Calculations on Zn4SnSiO8 (space group F-43m) with optB86b-vdW (remark: doubtful) yield a hole mass (harmonic mean over directions) of 2.385 m_e.
With PET-OMAD-S (machine-learned potential), we obtain for C<sub>2</sub>GaPV<sub>4</sub> (space group P-6m2) (remark: without LO-TO splitting) a highest zone-center phonon of 690 cm-1.
Calculations on Co<sub>3</sub>HfZn<sub>2</sub> (space group P4/mmm) with HSEsol (remark: doubtful: the cell isn't fully relaxed) yield a density of states within about 0.2 eV of the Fermi level of 0.261 states/eV per atom, a spin polarisation near the Fermi level of 18.53 % and a largest spin moment on one atom of 2.013 μB.
Calculations on N<sub>3</sub>Sc<sub>2</sub>Y (space group Cmcm) with r2SCAN yield a lowest optical phonon at the zone centre (negative if imaginary) of 124.6 cm⁻¹, a mean lattice thermal conductivity at 300 K of 9.101 W/(m K) and a mean lattice thermal conductivity at 300 K with a single isotope of each element of 9.102 W/(m K).
With PBEsol+D3, we obtain for CdMg<sub>4</sub>S<sub>4</sub>Se (space group I-4m2) a volume of 23.5 Å³/atom.
Calculations on AuTa<sub>5</sub> (space group Cmmm) with PBEsol yield a density of states within about 0.2 eV of the Fermi level of 0.868 states/eV per atom.
With HSE06+D3(BJ), we obtain for I<sub>6</sub>PtSe<sub>2</sub> (space group P-1) a formation energy of -0.39 eV/atom.
With HSE06, we obtain for K2MgSiTe4 (space group I-4, no. 82) a formation energy of -0.81 eV/atom.
With PET-OMAD-S (machine-learned potential), we obtain for BePb4S5 (space group Immm) a lowest optical phonon at the zone centre (negative if imaginary) of -292.0 cm⁻¹.
With r2SCAN+D3(BJ), we obtain for Mo<sub>2</sub>S<sub>5</sub>Te<sub>3</sub>Ti<sub>2</sub> (space group P3m1) (+2.25% uniaxial strain along [1-100]) a mean transverse strain of -0.642 %.
With r2SCAN, we obtain for MoSe<sub>3</sub>Te<sub>3</sub>Zr<sub>2</sub> (space group Cm) (remark: not the ground state) a density of states within about 0.2 eV of the Fermi level of 0.331 states/eV per atom, a spin polarisation near the Fermi level of 60.38 % and a largest spin moment on one atom of 1.920 μB.
With PET-OMAD-S (machine-learned potential), we obtain for Ti2Se (space group P63/mmc) a formation energy of -0.80 eV/atom.